Relaxed structures from a DFT study of one CO molecule in amorphous TiSi2O6

They can include metastable forms, forms that only their symmetry keeps from distorting, and reference structures, such as a clean host or a free molecule. Many lattices were held, and may come from another functional. Learned potentials proposed many of the starting structures, and made any amorphous part.

A cell of the film with one added CO (1 C, 73 O, 24 Si and 12 Ti atoms), relaxed in r2SCAN+rVV10:
110
Lattice="11.3747 0.2908 -0.1007 0.285 11.7383 -0.0142 -0.1017 -0.0138 11.7786" pbc="T T T"
O 7.776 3.017 -0.046
O 1.769 1.376 0.136
O 10.338 3.66 0.119
O 2.371 9.418 0.159
O 11.292 8.717 0.286
Si 0.783 9.79 0.25
O 4.542 11.078 0.525
O 9.522 1.174 0.735
O 2.363 5.1 0.661
O 10.737 6.201 0.673
O 8.697 7.924 0.654
Si 3.895 9.606 0.705
Si 9.156 2.772 0.758
Ti 6.257 11.607 0.848
Si 10.288 7.703 1.019
O 5.874 1.503 1.65
O 4.182 3.481 1.612
O 6.46 7.522 1.616
O 0.527 10.652 1.585
Si 2.895 4.386 1.995
Ti 10.427 0.409 2.119
O 8.925 3.134 2.316
O 4.022 9.241 2.25
O 7.049 10.824 2.293
Si 5.301 2.742 2.51
Ti 7.989 7.319 2.457
O 1.727 3.439 2.592
O 10.04 7.855 2.633
O 11.337 1.783 2.742
O 8.274 5.61 2.847
O 6.438 3.798 2.928
O 3.339 5.497 3.093
Si 7.997 4.068 3.243
O 9.597 11.42 3.348
Si 1.119 2.324 3.577
Si 4.256 9.776 3.756
Ti 7.847 11.546 3.784
O 4.62 2.225 3.891
O 4.626 11.358 3.874
O 2.223 1.223 4.028
O 7.998 8.092 4.189
O 5.448 8.868 4.35
Si 3.752 1.013 4.5
O 7.259 1.437 4.538
O 2.848 9.594 4.489
Ti 10.188 8.047 4.607
O 0.48 8.439 4.577
O 8.358 3.757 4.795
O 0.456 3.021 4.879
Ti 3.493 5.675 4.891
Si 6.893 8.914 5.087
O 7.419 10.446 5.134
O 10.441 6.412 5.266
Si 1.9 8.589 5.321
O 2.644 4.237 5.548
O 5.181 5.634 5.545
O 2.628 7.15 5.455
Si 7.717 2.527 5.663
O 3.808 1.015 6.116
O 9.686 8.917 6.137
Si 1.306 3.545 6.156
O 6.499 3.125 6.539
O 6.71 8.324 6.571
O 8.771 1.794 6.679
O 1.716 9.275 6.769
Si 10.704 5.997 6.853
O 0.464 4.579 7.035
Ti 5.741 4.721 7.025
O 1.69 2.296 7.089
O 4.3 9.813 7.213
Si 2.856 1.238 7.421
O 9.347 5.551 7.572
O 11.242 7.369 7.568
Si 10.134 8.573 7.673
Si 2.76 10.009 7.752
O 2.453 11.585 7.841
O 4.22 4.317 7.939
Ti 5.711 8.958 7.944
O 6.774 5.635 8.13
Si 8.772 1.511 8.272
O 10.785 9.861 8.379
O 8.879 8.02 8.54
O 3.712 1.808 8.669
O 10.088 0.689 8.753
O 4.734 7.665 8.819
O 7.455 0.681 8.856
Ti 8.303 6.306 8.926
O 6.524 10.189 8.964
O 8.466 2.867 9.119
Si 4.069 3.305 9.189
O 2.635 9.328 9.222
Si 10.449 10.978 9.484
O 5.516 3.19 9.913
Ti 3.489 7.961 10.031
Si 7.44 11.053 10.016
Ti 7.048 2.322 10.19
O 2.945 3.853 10.204
O 9.021 10.663 10.178
O 9.227 5.568 10.328
O 2.508 6.48 10.26
O 7.009 7.266 10.282
O 0.49 4.774 10.514
O 0.228 10.608 10.722
C 1.292 1.51 10.85
Si 2.05 5.037 10.84
O 6.573 0.6 10.988
Si 10.468 5.109 11.234
O 6.94 10.069 11.427
O 4.603 8.525 11.511
Ti 6.771 8.221 11.666

A cell of the film with one added CO (1 C, 73 O, 24 Si and 12 Ti atoms), relaxed in r2SCAN+rVV10:
110
Lattice="11.3747 0.2908 -0.1007 0.285 11.7383 -0.0142 -0.1017 -0.0138 11.7786" pbc="T T T"
O 7.743 3.052 0.032
O 10.316 3.732 0.143
O 2.305 9.459 0.197
O 11.232 8.767 0.278
Si 0.725 9.841 0.27
O 4.5 11.074 0.523
O 2.646 5.03 0.629
O 9.574 1.234 0.696
O 10.748 6.255 0.742
O 8.662 7.94 0.679
Si 3.835 9.602 0.702
Si 9.164 2.813 0.781
Ti 6.249 11.458 0.849
Si 10.258 7.753 1.044
O 4.37 3.22 1.564
O 6.43 7.442 1.609
O 0.421 10.684 1.608
Si 3.15 4.249 1.935
O 6.172 1.248 2.07
Ti 10.384 0.494 2.156
O 3.958 9.218 2.245
O 6.852 10.488 2.194
O 8.955 3.144 2.353
O 1.906 3.406 2.526
Ti 7.954 7.321 2.474
O 11.371 1.922 2.581
Si 5.438 2.609 2.627
O 10.005 7.915 2.653
O 8.283 5.62 2.888
O 6.481 3.761 3.015
O 3.65 5.315 3.051
O 9.204 11.633 3.078
Si 8.043 4.075 3.297
Si 1.177 2.346 3.483
Ti 7.495 11.724 3.572
Si 4.226 9.763 3.738
O 4.645 11.346 3.837
O 2.202 1.173 3.961
O 4.597 2.209 3.959
O 7.969 8.112 4.193
O 5.389 8.832 4.349
Si 3.715 0.971 4.491
O 2.814 9.657 4.495
Ti 10.149 8.073 4.614
O 0.456 8.456 4.574
C 11.399 11.704 4.577
O 7.194 1.475 4.659
O 0.526 3.053 4.789
O 8.412 3.764 4.845
Ti 3.58 5.64 4.835
O 7.312 10.54 4.934
Si 6.861 8.997 5.023
O 2.65 7.133 5.243
O 10.385 6.435 5.263
Si 1.904 8.564 5.271
O 2.687 4.252 5.551
O 5.203 5.682 5.615
Si 7.724 2.565 5.725
O 11.404 11.757 5.709
O 3.725 0.917 6.098
Si 1.327 3.558 6.107
O 9.677 8.974 6.137
O 6.744 8.476 6.543
O 6.526 3.195 6.61
O 8.789 1.859 6.745
Si 10.684 6.004 6.838
O 1.752 9.15 6.769
O 1.66 2.286 7.041
O 0.454 4.589 6.966
Ti 5.736 4.756 7.099
O 4.275 9.868 7.213
Si 2.782 1.183 7.396
O 11.218 7.382 7.55
O 9.347 5.546 7.587
Si 10.126 8.601 7.668
Si 2.728 9.973 7.752
O 2.346 11.541 7.822
Ti 5.72 9.05 7.909
O 4.214 4.281 7.975
O 6.779 5.653 8.206
Si 8.779 1.567 8.331
O 10.786 9.881 8.386
O 8.863 8.044 8.525
O 3.682 1.734 8.618
O 10.09 0.723 8.781
O 4.801 7.703 8.776
O 7.455 0.736 8.903
Ti 8.328 6.329 8.946
O 6.514 10.271 8.945
O 8.476 2.903 9.208
Si 4.042 3.215 9.176
O 2.633 9.28 9.222
Si 10.445 11.003 9.492
O 5.472 3.106 9.935
Ti 3.542 7.919 9.986
Si 7.44 11.095 10.02
O 2.876 3.716 10.163
O 2.634 6.39 10.208
O 9.013 10.674 10.172
Ti 7.046 2.336 10.26
O 9.308 5.665 10.344
O 7.01 7.242 10.329
O 0.554 4.825 10.629
O 0.219 10.658 10.729
Si 2.141 4.979 10.843
O 6.603 0.611 11.06
Si 10.505 5.176 11.29
O 6.906 10.06 11.378
O 4.555 8.524 11.512
Ti 6.747 8.202 11.691

A cell of the film with one added CO (1 C, 73 O, 24 Si and 12 Ti atoms), relaxed in r2SCAN+rVV10:
110
Lattice="11.3747 0.2908 -0.1007 0.285 11.7383 -0.0142 -0.1017 -0.0138 11.7786" pbc="T T T"
O 7.681 3.086 -0.015
O 10.261 3.723 0.146
O 11.297 8.736 0.247
O 2.331 9.541 0.229
O 5.885 5.179 0.311
Si 0.741 9.845 0.265
O 4.553 11.111 0.544
O 2.541 4.944 0.621
O 9.45 1.251 0.675
O 10.754 6.238 0.703
O 8.708 7.962 0.653
Si 3.872 9.64 0.695
Si 9.075 2.842 0.768
Ti 6.29 11.532 0.858
Si 10.3 7.744 1.019
O 4.271 3.159 1.603
O 6.47 7.608 1.628
O 0.352 10.654 1.603
Si 3.024 4.168 1.944
Ti 10.286 0.468 2.082
O 6.178 1.299 2.075
O 4.011 9.23 2.233
O 6.951 10.563 2.19
O 8.873 3.174 2.336
O 1.782 3.302 2.51
Ti 7.992 7.384 2.468
O 10.048 7.907 2.63
O 11.281 1.773 2.735
Si 5.389 2.617 2.655
O 8.216 5.658 2.857
O 6.405 3.801 3.028
O 3.512 5.251 3.05
O 9.311 11.593 3.218
Si 7.972 4.119 3.285
Si 1.117 2.258 3.539
Ti 7.56 11.727 3.612
Si 4.267 9.752 3.734
O 4.665 11.339 3.842
O 2.193 1.128 3.991
O 4.584 2.194 4
O 8.027 8.163 4.194
O 5.442 8.831 4.34
Si 3.709 0.942 4.513
O 2.869 9.619 4.502
O 7.212 1.508 4.649
Ti 10.194 8.098 4.607
O 0.492 8.478 4.567
O 0.496 3.014 4.827
O 8.373 3.821 4.83
Ti 3.539 5.598 4.836
Si 6.898 9.008 5.04
O 7.318 10.566 4.973
O 10.43 6.454 5.255
O 2.64 7.104 5.258
Si 1.933 8.559 5.282
O 2.663 4.212 5.571
O 5.187 5.645 5.575
Si 7.738 2.598 5.718
O 3.715 0.875 6.12
Si 1.306 3.52 6.135
O 9.722 8.983 6.137
O 6.542 3.203 6.625
O 6.771 8.468 6.552
O 8.82 1.897 6.723
Si 10.704 6.013 6.831
O 1.787 9.14 6.783
O 0.443 4.566 6.987
O 1.642 2.244 7.065
Ti 5.741 4.769 7.081
O 4.311 9.832 7.247
Si 2.775 1.149 7.418
O 9.349 5.579 7.566
O 11.256 7.38 7.55
Si 10.174 8.61 7.664
Si 2.765 9.932 7.79
O 4.204 4.295 7.931
Ti 5.748 9.002 7.942
O 2.374 11.501 7.878
O 6.777 5.674 8.203
Si 8.806 1.579 8.304
O 10.834 9.889 8.386
O 8.908 8.066 8.521
O 3.677 1.742 8.619
O 4.792 7.63 8.741
O 10.115 0.732 8.754
O 7.472 0.746 8.86
Ti 8.332 6.36 8.921
O 6.526 10.266 8.951
Si 4.028 3.236 9.136
O 8.5 2.909 9.191
O 2.683 9.215 9.251
Si 10.471 11.017 9.477
O 5.472 3.135 9.873
Ti 3.577 7.83 10.002
Si 7.456 11.124 9.991
O 2.873 3.757 10.124
O 9.03 10.702 10.146
Ti 7.04 2.354 10.202
O 2.472 6.426 10.241
O 9.249 5.651 10.34
O 7.045 7.379 10.268
O 0.489 4.744 10.577
O 0.228 10.675 10.732
Si 2.066 4.966 10.823
O 6.594 0.645 11.016
Si 10.46 5.152 11.264
C 5.147 5.651 11.286
O 6.955 10.122 11.387
O 4.58 8.571 11.49
Ti 6.805 8.293 11.678

A cell of the film with one added CO (1 C, 73 O, 24 Si and 12 Ti atoms), relaxed in r2SCAN+rVV10:
110
Lattice="11.3747 0.2908 -0.1007 0.285 11.7383 -0.0142 -0.1017 -0.0138 11.7786" pbc="T T T"
C 2.064 1.377 0.109
O 10.398 3.636 0.062
O 2.431 9.389 0.093
O 11.353 8.701 0.248
Si 0.844 9.771 0.189
O 4.6 11.046 0.473
O 2.408 5.079 0.6
O 10.795 6.181 0.617
O 8.755 7.905 0.597
Si 3.955 9.572 0.644
O 9.579 1.153 0.693
Si 9.217 2.751 0.709
Ti 6.313 11.594 0.793
Si 10.345 7.681 0.965
O 0.61 10.656 1.515
O 5.894 1.497 1.565
O 4.226 3.49 1.576
O 6.515 7.511 1.555
Si 2.938 4.395 1.95
Ti 10.5 0.395 2.071
O 4.079 9.203 2.189
O 7.125 10.839 2.241
O 8.99 3.123 2.264
Ti 8.042 7.304 2.399
Si 5.349 2.732 2.45
O 1.768 3.469 2.575
O 10.095 7.83 2.579
O 0.019 1.491 2.789
O 8.324 5.595 2.79
O 6.498 3.774 2.866
O 3.384 5.521 3.033
Si 8.053 4.053 3.187
O 9.683 11.394 3.305
Si 1.174 2.322 3.53
Si 4.308 9.75 3.691
Ti 7.931 11.528 3.74
O 4.688 2.199 3.833
O 4.669 11.334 3.798
O 2.281 1.219 3.961
O 8.052 8.077 4.13
O 5.505 8.852 4.293
Si 3.808 0.991 4.431
O 2.901 9.564 4.424
O 7.335 1.42 4.483
O 0.534 8.415 4.522
Ti 10.244 8.021 4.55
O 8.412 3.749 4.741
O 0.512 2.992 4.849
Ti 3.546 5.669 4.835
Si 6.948 8.898 5.03
O 7.475 10.43 5.081
O 10.503 6.389 5.215
Si 1.953 8.572 5.268
O 2.678 7.134 5.423
O 2.709 4.218 5.482
O 5.236 5.625 5.482
Si 7.776 2.517 5.61
O 3.866 0.986 6.047
Si 1.377 3.531 6.109
O 9.734 8.897 6.074
O 6.549 3.111 6.476
O 6.765 8.306 6.514
O 8.828 1.79 6.632
O 1.768 9.28 6.706
Si 10.776 5.986 6.803
O 0.546 4.576 6.987
Ti 5.799 4.712 6.962
O 1.77 2.29 7.051
O 4.356 9.791 7.154
Si 2.934 1.222 7.362
O 9.426 5.532 7.529
O 11.306 7.368 7.507
Si 10.189 8.563 7.61
Si 2.817 9.997 7.695
O 2.525 11.575 7.792
O 4.284 4.317 7.891
Ti 5.767 8.938 7.888
O 6.844 5.623 8.057
Si 8.825 1.505 8.225
O 10.826 9.864 8.303
O 8.942 8.003 8.483
O 3.811 1.796 8.592
O 10.143 0.689 8.715
O 7.507 0.672 8.803
O 4.79 7.643 8.758
Ti 8.366 6.29 8.869
O 6.576 10.175 8.907
O 8.512 2.86 9.07
Si 4.131 3.294 9.133
O 2.687 9.302 9.158
Si 10.5 10.966 9.427
O 5.57 3.191 9.876
Ti 3.541 7.935 9.967
Si 7.491 11.038 9.959
Ti 7.098 2.31 10.143
O 2.986 3.818 10.138
O 9.072 10.649 10.119
O 2.566 6.45 10.195
O 7.068 7.25 10.217
O 9.277 5.548 10.28
O 0.539 4.753 10.45
O 0.277 10.574 10.66
O 1.895 1.03 10.805
Si 2.1 5.008 10.777
O 6.621 0.583 10.931
Si 10.521 5.087 11.178
O 4.662 8.496 11.446
O 6.995 10.052 11.371
Ti 6.829 8.203 11.603
O 7.733 2.978 11.686

A cell of the film with one added CO (1 C, 73 O, 24 Si and 12 Ti atoms), relaxed in r2SCAN+rVV10:
110
Lattice="11.3747 0.2908 -0.1007 0.285 11.7383 -0.0142 -0.1017 -0.0138 11.7786" pbc="T T T"
Ti 6.881 8.224 -0.048
O 10.256 3.749 0.213
O 2.411 9.348 0.184
Si 0.849 9.819 0.262
O 11.278 8.813 0.38
O 4.536 11.069 0.543
O 9.498 1.208 0.569
Si 9.075 2.787 0.721
O 2.488 5.322 0.717
O 10.801 6.274 0.727
O 8.707 7.911 0.701
Si 3.924 9.587 0.746
Ti 6.234 11.656 0.874
Si 10.298 7.755 1.075
O 0.662 10.786 1.533
O 5.788 1.558 1.647
O 4.157 3.565 1.713
O 6.477 7.478 1.668
Ti 10.466 0.505 1.952
Si 2.903 4.526 2.049
O 8.786 2.967 2.305
O 4.035 9.236 2.292
O 7.035 10.915 2.32
O 11.295 1.949 2.52
O 1.653 3.612 2.511
Ti 8.01 7.225 2.487
Si 5.256 2.764 2.581
O 10.021 7.878 2.688
O 8.337 5.497 2.764
O 6.403 3.79 3.046
O 3.313 5.549 3.238
O 9.699 11.498 3.206
Si 7.99 3.997 3.257
Si 1.032 2.463 3.443
Ti 7.976 11.57 3.745
Si 4.242 9.755 3.806
O 2.122 1.34 3.867
O 4.585 2.196 3.948
O 4.445 11.361 3.928
O 7.966 7.883 4.256
O 5.521 8.961 4.364
Si 3.586 1.048 4.478
O 7.338 1.414 4.579
Ti 10.183 8.005 4.649
O 0.502 8.325 4.643
O 2.889 9.39 4.562
O 0.316 3.124 4.739
O 8.42 3.733 4.802
Ti 3.442 5.554 5.046
O 7.707 10.322 4.975
Si 6.966 8.888 5.081
O 10.382 6.366 5.294
Si 1.905 8.456 5.419
O 2.569 4.066 5.605
O 5.154 5.58 5.629
Si 7.785 2.517 5.697
O 2.568 6.999 5.656
O 3.472 1.071 6.089
Si 1.126 3.488 6.096
O 9.682 8.892 6.165
O 6.566 3.128 6.568
O 6.719 8.421 6.601
O 6.328 11.816 6.608
O 8.832 1.788 6.728
O 1.716 9.205 6.833
Si 10.639 5.978 6.885
O 1.263 2.143 6.969
O 0.387 4.55 7.031
Ti 5.759 4.691 7.103
O 4.274 9.876 7.298
Si 2.524 1.246 7.404
C 5.536 0.582 7.509
O 9.282 5.548 7.606
O 11.205 7.339 7.602
Si 10.119 8.563 7.705
Si 2.718 9.999 7.808
O 2.29 11.544 7.881
O 4.196 4.331 7.965
Ti 5.713 9.014 7.984
O 6.749 5.626 8.226
Si 8.858 1.516 8.325
O 10.781 9.858 8.386
O 3.26 1.951 8.647
O 8.856 8.034 8.575
O 10.175 0.698 8.805
O 7.585 0.645 8.947
O 4.76 7.712 8.855
Ti 8.29 6.326 8.991
O 8.485 2.87 9.143
O 6.589 10.169 9.05
Si 3.957 3.3 9.186
O 2.633 9.337 9.287
Si 10.507 10.971 9.514
O 5.432 2.963 9.781
Ti 3.505 7.981 10.076
Si 7.518 11.012 10.114
Ti 7.034 2.288 10.167
O 2.474 6.528 10.224
O 3.026 3.938 10.332
O 9.105 10.637 10.26
O 9.302 5.645 10.358
O 7.019 7.242 10.356
O 0.544 4.749 10.65
O 0.326 10.593 10.701
Si 2.094 5.112 10.916
O 6.612 0.584 11.028
Si 10.494 5.162 11.312
O 6.988 10.061 11.509
O 4.645 8.511 11.561
O 7.597 3.061 11.695

A cell of the film with one added CO (1 C, 73 O, 24 Si and 12 Ti atoms), relaxed in r2SCAN+rVV10:
110
Lattice="11.8276 0.0643 -0.23 0.0642 11.7037 0.0183 -0.2289 0.0183 12.0015" pbc="T T T"
Ti 2.085 4.792 -0.002
O 10.533 4.459 0.172
Ti 5.429 7.601 0.23
Si 3.009 9.493 0.224
O 2.661 11.069 0.338
O 7.167 8.245 0.423
O 6.486 0.526 0.512
Ti 5.262 4.283 0.566
O 9.071 0.467 0.951
O 3.993 6.682 1.184
O 2.58 1.797 1.347
O 6.369 5.653 1.287
O 10.816 9.033 1.502
Si 2.105 0.266 1.573
O 0.481 0.213 1.713
Si 7.597 0.244 1.677
O 2.774 8.869 1.734
C 9.717 8.867 1.714
Ti 10.713 1.076 1.82
O 2.1 4.357 1.77
O 4.565 3.429 1.983
Ti 10.288 4.468 1.97
Ti 7.255 8.673 2.126
O 10.81 2.791 2.336
Si 2.987 3.082 2.253
O 5.394 8.405 2.322
O 7.529 10.471 2.321
O 8.541 4.672 2.391
Si 3.837 7.801 2.357
Si 7.274 5.647 2.672
O 7.363 1.292 2.9
O 11.316 5.668 2.877
O 2.884 11.425 2.929
O 7.803 7.149 3
O 10.123 0.371 3.404
O 2.771 2.759 3.809
O 5.184 0.244 3.94
O 6.365 5.142 3.919
O 3.488 7.398 3.876
Si 6.465 1.194 4.248
Si 3.777 11.337 4.262
O 0.619 1.35 4.51
O 10.69 8.102 4.478
Ti 11.072 6.306 4.553
O 6.085 2.68 4.726
O 3.804 9.825 4.798
Ti 11.174 0.271 4.855
O 0.353 10.337 4.872
Si 2.085 1.859 4.956
O 9.654 5.349 5.1
Si 6.202 4.207 5.228
Si 3.825 8.265 5.221
O 3.024 0.597 5.35
Si 11.221 9.322 5.397
O 7.277 0.529 5.489
O 5.307 7.924 5.789
O 10.065 10.376 5.902
O 4.841 4.506 6.072
O 0.528 6.059 6.062
O 7.455 4.476 6.242
O 1.894 2.749 6.253
O 2.779 7.878 6.386
Si 9.016 4.841 6.504
O 10.8 0.997 6.637
O 6.109 10.217 6.665
O 0.155 8.615 6.902
Si 6.833 11.63 6.926
O 9.808 3.532 7.013
O 7.647 8.036 6.996
Si 6.143 8.649 6.974
Ti 1.283 7.28 7.206
O 5.68 0.887 7.601
O 9.261 6.055 7.574
Ti 9.944 11.34 7.568
Si 4.449 4.508 7.652
Si 2.159 2.819 7.829
O 8.151 11.39 7.831
O 2.866 4.282 7.977
Ti 10.756 2.528 8.181
O 4.744 5.956 8.226
Si 8.341 7.21 8.227
O 3.233 1.705 8.352
O 5.275 3.333 8.422
O 0.727 2.656 8.535
O 5.517 8.372 8.464
Si 4.834 1.777 8.643
O 10.806 10.109 8.553
O 1.241 7.213 9.04
O 10.1 0.949 9.104
O 7.196 6.45 9.083
Si 5.643 6.894 9.147
O 9.055 8.267 9.201
O 10.352 3.502 9.673
Si 10.163 9.284 9.799
O 5.154 1.288 10.154
O 7.761 1.357 10.55
O 11.244 8.331 10.513
Si 0.918 7.671 10.57
O 5.163 6.739 10.667
Ti 9.37 0.618 10.806
O 9.571 10.471 10.772
O 1.881 8.868 11.061
Si 10.957 3.375 11.166
Si 6.302 1.577 11.256
O 0.735 3.538 11.36
O 3.568 4.437 11.499
O 1.115 6.396 11.548
O 10.561 1.842 11.697
O 6.14 3.101 11.796
O 4.32 9.155 11.829

A cell of the film with one added CO (1 C, 73 O, 24 Si and 12 Ti atoms), relaxed in r2SCAN+rVV10:
110
Lattice="11.8276 0.0643 -0.23 0.0642 11.7037 0.0183 -0.2289 0.0183 12.0015" pbc="T T T"
Ti 5.135 7.806 -0.068
Ti 2.189 4.876 0.002
Si 2.81 9.71 0.137
O 10.567 4.479 0.216
O 2.5 11.283 0.311
O 6.615 0.201 0.406
O 6.844 8.18 0.41
Ti 5.315 3.997 0.645
O 9.171 0.424 0.935
O 4.039 6.96 1.163
O 6.308 5.351 1.374
O 2.269 1.923 1.505
O 2.558 9.017 1.612
Si 7.778 11.744 1.624
Si 2 0.34 1.66
O 2.196 4.529 1.786
O 0.407 0.115 1.878
Ti 10.703 1.096 1.903
O 4.496 3.209 2.038
Ti 10.309 4.499 2.017
Ti 6.924 8.67 2.13
O 7.809 10.249 2.227
Si 2.892 3.167 2.337
Si 3.698 8.082 2.302
O 10.822 2.828 2.38
O 8.582 4.743 2.501
O 5.14 8.878 2.457
Si 7.213 5.583 2.718
O 7.375 1.089 2.792
O 7.557 7.167 2.912
O 2.96 11.491 2.902
O 11.335 5.634 2.992
O 10.085 0.473 3.501
O 3.305 7.567 3.777
O 2.655 2.987 3.91
O 5.265 0.11 3.982
O 6.387 5.12 4.033
Si 6.547 1.084 4.181
Si 3.793 11.383 4.278
O 10.714 8.119 4.496
O 0.65 1.384 4.55
O 6.184 2.597 4.559
Ti 11.039 6.321 4.637
O 0.365 10.377 4.809
Ti 11.199 0.307 4.897
O 3.644 9.915 4.917
Si 2.081 1.966 5.013
Si 6.251 4.053 5.237
Si 3.767 8.317 5.154
O 3.118 0.756 5.301
O 9.585 5.472 5.267
O 7.417 0.525 5.433
Si 11.278 9.353 5.367
O 5.315 7.991 5.535
O 10.145 10.401 5.935
O 4.868 4.205 6.082
O 0.501 6.051 6.135
O 7.486 4.264 6.285
O 1.865 2.755 6.369
O 2.855 7.774 6.366
O 6.279 10.191 6.512
Si 8.989 4.796 6.618
O 10.844 1.03 6.676
Si 6.136 8.627 6.782
O 0.273 8.666 6.847
Si 6.954 11.607 6.855
O 7.569 7.887 6.952
O 9.924 3.56 7.069
Ti 1.327 7.285 7.196
O 5.746 0.833 7.499
Ti 10.041 11.347 7.608
Si 4.562 4.375 7.669
O 9.05 5.926 7.797
C 1.877 10.991 7.763
O 8.237 11.406 7.816
Si 2.233 2.779 7.925
O 4.966 5.864 8.023
O 2.991 4.218 8.085
Ti 10.853 2.532 8.24
O 5.338 8.411 8.192
O 2.694 10.323 8.183
Si 8.231 7.223 8.297
O 3.327 1.641 8.357
O 5.382 3.236 8.504
Si 4.938 1.667 8.618
O 10.905 10.088 8.575
O 0.828 2.617 8.683
Si 5.485 7.009 8.998
O 1.291 7.249 9.026
O 10.224 0.934 9.145
O 9.036 8.354 9.096
O 7.051 6.743 9.303
O 10.42 3.496 9.727
Si 10.19 9.257 9.777
O 5.276 1.064 10.083
O 4.665 6.988 10.37
O 7.876 1.254 10.53
Si 0.919 7.721 10.536
O 11.181 8.187 10.464
Ti 9.505 0.589 10.847
O 9.657 10.447 10.777
O 1.696 9.078 10.969
Si 6.397 1.335 11.217
Si 11.025 3.401 11.226
O 0.795 3.648 11.409
O 1.302 6.517 11.546
O 3.689 4.459 11.575
O 4.133 9.437 11.739
O 10.67 1.857 11.754
O 6.167 2.804 11.853

A cell of the film with one added CO (1 C, 73 O, 24 Si and 12 Ti atoms), relaxed in r2SCAN+rVV10:
110
Lattice="11.8276 0.0643 -0.23 0.0642 11.7037 0.0183 -0.2289 0.0183 12.0015" pbc="T T T"
O 6.229 2.522 -0.01
Ti 2.178 4.909 0.026
Si 2.823 9.768 0.124
O 10.526 4.514 0.233
O 2.485 11.334 0.312
O 6.833 8.126 0.396
O 6.704 11.67 0.405
Ti 5.319 3.97 0.617
O 9.168 0.378 0.93
O 4.045 6.997 1.095
O 2.251 1.962 1.543
O 6.307 5.266 1.457
O 2.567 9.051 1.585
Si 7.796 11.63 1.624
Si 1.987 0.378 1.67
O 2.166 4.576 1.814
O 0.391 0.147 1.879
Ti 10.686 1.125 1.877
O 4.467 3.279 2.045
Ti 10.306 4.516 2.046
Ti 6.926 8.609 2.125
Si 3.7 8.098 2.257
O 7.878 10.148 2.256
O 10.86 2.853 2.362
Si 2.876 3.217 2.362
O 5.146 8.875 2.449
O 8.585 4.694 2.574
O 7.333 0.993 2.756
Si 7.209 5.531 2.785
O 7.555 7.121 2.926
O 2.937 11.501 2.904
O 11.298 5.661 3.045
O 10.062 0.547 3.493
O 3.274 7.563 3.715
O 2.665 3.027 3.94
O 5.23 0.093 4.011
O 6.401 5.115 4.126
Si 6.53 1.047 4.159
Si 3.752 11.378 4.29
O 6.196 2.575 4.509
O 10.732 8.181 4.513
O 0.627 1.473 4.582
Ti 10.994 6.377 4.677
O 0.36 10.466 4.762
Ti 11.18 0.376 4.883
O 3.604 9.897 4.906
Si 2.081 2.006 5.038
Si 3.758 8.295 5.093
O 3.07 0.752 5.307
Si 6.277 3.988 5.274
O 9.528 5.573 5.343
Si 11.316 9.428 5.35
O 7.418 0.517 5.413
O 5.328 7.977 5.399
O 10.173 10.456 5.935
O 4.919 4.107 6.165
O 0.453 6.117 6.175
O 7.531 4.148 6.306
O 2.896 7.71 6.323
O 1.911 2.791 6.406
O 6.32 10.147 6.437
O 10.885 1.067 6.698
Si 8.978 4.802 6.663
Si 6.125 8.585 6.669
O 0.372 8.78 6.806
Si 6.967 11.564 6.822
O 7.549 7.847 6.899
O 10.003 3.626 7.078
Ti 1.345 7.348 7.18
O 5.726 0.737 7.482
Ti 10.058 11.394 7.61
Si 4.651 4.279 7.759
O 8.245 11.389 7.794
O 8.925 5.886 7.884
Si 2.274 2.755 7.965
O 5.232 8.355 8.017
O 5.18 5.725 8.137
O 3.078 4.167 8.177
Ti 10.887 2.572 8.261
Si 8.22 7.282 8.28
O 3.322 1.56 8.359
Si 4.929 1.535 8.632
O 5.423 3.095 8.58
O 10.984 10.179 8.572
O 0.865 2.609 8.719
O 9.15 8.4 8.944
Si 5.464 7.06 8.962
O 1.313 7.299 9.007
O 10.174 0.997 9.148
O 7.035 7.035 9.365
O 10.465 3.545 9.735
Si 10.238 9.305 9.726
O 5.244 0.873 10.08
O 7.789 4.367 10.27
O 4.567 7.107 10.283
O 11.21 8.242 10.447
Si 0.947 7.762 10.522
O 7.81 1.221 10.559
O 9.637 10.462 10.724
Ti 9.46 0.6 10.841
C 6.802 4.635 10.758
O 1.737 9.115 10.946
Si 6.327 1.148 11.251
Si 11.006 3.435 11.255
O 0.777 3.667 11.472
O 1.305 6.549 11.527
O 3.662 4.466 11.593
O 4.157 9.522 11.745
O 10.609 1.892 11.761
Ti 4.891 7.883 11.869
